Simulation summary

CsCu2NbTe4 (C2), temperature: 300, bands: hse06, carriers: electrons, doping: 19 by AMSET without the carriers' screening of phonons (r2SCAN's bands fitted to HSE06's, with spin-orbit coupling) → mobility of electrons at 300 K by AMSET 5 cm²/(V s), mobility of electrons at 300 K by AMSET along the second-best axis 3 cm²/(V s), share of polar phonons in the pure crystal's scattering of electrons at 300 K 98 %, rate at which polar phonons scatter electrons in the pure crystal at 300 K 147.4 per ps, mobility with 10¹⁹ electrons per cm³ at 300 K by AMSET 4 cm²/(V s), conductivity with 10¹⁹ electrons per cm³ at 300 K by AMSET 7 S/cm
Ag2CdGeTe4 (I-4), temperature: 300, bands: hse06, carriers: electrons, doping: 19 by AMSET without the carriers' screening of phonons (r2SCAN's bands fitted to HSE06's, with spin-orbit coupling) → mobility of electrons at 300 K by AMSET 1315 cm²/(V s), mobility of electrons at 300 K by AMSET along the second-best axis 1227 cm²/(V s), share of polar phonons in the pure crystal's scattering of electrons at 300 K 92 %, rate at which polar phonons scatter electrons in the pure crystal at 300 K 10.0 per ps, mobility with 10¹⁹ electrons per cm³ at 300 K by AMSET 350 cm²/(V s), conductivity with 10¹⁹ electrons per cm³ at 300 K by AMSET 561 S/cm
InGaO3 (R-3), temperature: 300, bands: hse06, carriers: electrons, doping: 19 by AMSET (r2SCAN's bands fitted to HSE06's, with spin-orbit coupling) → mobility of electrons at 300 K by AMSET 355 cm²/(V s), mobility of electrons at 300 K by AMSET along the second-best axis 354 cm²/(V s), share of polar phonons in the pure crystal's scattering of electrons at 300 K 97 %, rate at which polar phonons scatter electrons in the pure crystal at 300 K 20.5 per ps, mobility with 10¹⁹ electrons per cm³ at 300 K by AMSET 217 cm²/(V s), conductivity with 10¹⁹ electrons per cm³ at 300 K by AMSET 348 S/cm [experimental value: InGaO3 (C2/m): electron mobility = 10 cm²/(V s) (film, 4e+20 carriers per cm³, Hall mobility)]
Sc2TeSe2 (Immm) by AMSET without the carriers' screening of phonons (r2SCAN's bands fitted to HSE06's, with spin-orbit coupling) → mobility of electrons at 300 K by AMSET 73 cm²/(V s), peak power factor with electrons at 300 K by AMSET 11.6 μW/(cm K²), Seebeck coefficient with 10¹⁹ electrons per cm³ at 300 K by AMSET -292 μV/K, peak figure of merit with electrons at 300 K for an assumed lattice 0.28, mobility of electrons at 300 K by AMSET along the second-best axis 68 cm²/(V s), rate at which polar phonons scatter electrons in the pure crystal at 300 K 51.8 per ps
LaCo4Sn3Sb9 (R3), temperature: 300, bands: hse06, carriers: electrons, doping: 19 by AMSET without the carriers' screening of phonons (r2SCAN's bands fitted to HSE06's, with spin-orbit coupling) → mobility of electrons at 300 K by AMSET 166 cm²/(V s), mobility of electrons at 300 K by AMSET along the second-best axis 172 cm²/(V s), share of polar phonons in the pure crystal's scattering of electrons at 300 K 96 %, rate at which polar phonons scatter electrons in the pure crystal at 300 K 20.4 per ps, mobility with 10¹⁹ electrons per cm³ at 300 K by AMSET 141 cm²/(V s), conductivity with 10¹⁹ electrons per cm³ at 300 K by AMSET 226 S/cm
Hf3Ni3Sb4 (I-43d), temperature: 300, bands: hse06, carriers: electrons, doping: 19 by AMSET without the carriers' screening of phonons (r2SCAN's bands fitted to HSE06's, with spin-orbit coupling) → mobility of electrons at 300 K by AMSET 269 cm²/(V s), mobility of electrons at 300 K by AMSET along the second-best axis 269 cm²/(V s), share of polar phonons in the pure crystal's scattering of electrons at 300 K 95 %, rate at which polar phonons scatter electrons in the pure crystal at 300 K 16.9 per ps, mobility with 10¹⁹ electrons per cm³ at 300 K by AMSET 215 cm²/(V s), conductivity with 10¹⁹ electrons per cm³ at 300 K by AMSET 344 S/cm
Y3Au3Sb4 (I-43d), temperature: 300, bands: hse06, carriers: electrons, doping: 19 by AMSET without the carriers' screening of phonons (r2SCAN's bands fitted to HSE06's, with spin-orbit coupling) → mobility of electrons at 300 K by AMSET 324 cm²/(V s), mobility of electrons at 300 K by AMSET along the second-best axis 324 cm²/(V s), share of polar phonons in the pure crystal's scattering of electrons at 300 K 94 %, rate at which polar phonons scatter electrons in the pure crystal at 300 K 16.6 per ps, mobility with 10¹⁹ electrons per cm³ at 300 K by AMSET 253 cm²/(V s), conductivity with 10¹⁹ electrons per cm³ at 300 K by AMSET 405 S/cm
NaInSn3Ge2 (P2_12_12), temperature: 300, bands: hse06, carriers: electrons, doping: 19 by AMSET without the carriers' screening of phonons (r2SCAN's bands fitted to HSE06's, with spin-orbit coupling) → mobility of electrons at 300 K by AMSET 1617 cm²/(V s), mobility of electrons at 300 K by AMSET along the second-best axis 1590 cm²/(V s), share of polar phonons in the pure crystal's scattering of electrons at 300 K 93 %, rate at which polar phonons scatter electrons in the pure crystal at 300 K 7.9 per ps, mobility with 10¹⁹ electrons per cm³ at 300 K by AMSET 925 cm²/(V s), conductivity with 10¹⁹ electrons per cm³ at 300 K by AMSET 1483 S/cm
Zn2AuInTe4 (Pc), temperature: 300, bands: hse06, carriers: electrons, doping: 19 by AMSET without the carriers' screening of phonons (r2SCAN's bands fitted to HSE06's, with spin-orbit coupling) → mobility of electrons at 300 K by AMSET 1291 cm²/(V s), mobility of electrons at 300 K by AMSET along the second-best axis 1225 cm²/(V s), share of polar phonons in the pure crystal's scattering of electrons at 300 K 97 %, rate at which polar phonons scatter electrons in the pure crystal at 300 K 14.7 per ps, mobility with 10¹⁹ electrons per cm³ at 300 K by AMSET 537 cm²/(V s), conductivity with 10¹⁹ electrons per cm³ at 300 K by AMSET 861 S/cm
In2S3 (R3m), temperature: 300, bands: hse06, carriers: electrons, doping: 19 by AMSET without the carriers' screening of phonons (r2SCAN's bands fitted to HSE06's, with spin-orbit coupling) → mobility of electrons at 300 K by AMSET 165 cm²/(V s), mobility of electrons at 300 K by AMSET along the second-best axis 176 cm²/(V s), share of polar phonons in the pure crystal's scattering of electrons at 300 K 86 %, rate at which polar phonons scatter electrons in the pure crystal at 300 K 43.4 per ps, mobility with 10¹⁹ electrons per cm³ at 300 K by AMSET 97 cm²/(V s), conductivity with 10¹⁹ electrons per cm³ at 300 K by AMSET 156 S/cm [experimental value: In2S3 (β, I41/amd): electron mobility = 17.6 cm²/(V s) (298 K, n-type, highest reported value)]
BaSnGeSbAs (R3m) by AMSET without the carriers' screening of phonons (r2SCAN's bands fitted to HSE06's, with spin-orbit coupling) → mobility of electrons at 300 K by AMSET 613 cm²/(V s), peak power factor with electrons at 300 K by AMSET 18.5 μW/(cm K²), Seebeck coefficient with 10¹⁹ electrons per cm³ at 300 K by AMSET -153 μV/K, peak figure of merit with electrons at 300 K for an assumed lattice 0.35, mobility of electrons at 300 K by AMSET along the second-best axis 858 cm²/(V s), rate at which polar phonons scatter electrons in the pure crystal at 300 K 11.4 per ps
Cu2HgSiTeS3 (Cm) by AMSET without the carriers' screening of phonons (r2SCAN's bands fitted to HSE06's, with spin-orbit coupling) → mobility of electrons at 300 K by AMSET 153 cm²/(V s), peak power factor with electrons at 300 K by AMSET 4.9 μW/(cm K²), Seebeck coefficient with 10¹⁹ electrons per cm³ at 300 K by AMSET -150 μV/K, peak figure of merit with electrons at 300 K for an assumed lattice 0.11, mobility of electrons at 300 K by AMSET along the second-best axis 145 cm²/(V s), rate at which polar phonons scatter electrons in the pure crystal at 300 K 49.4 per ps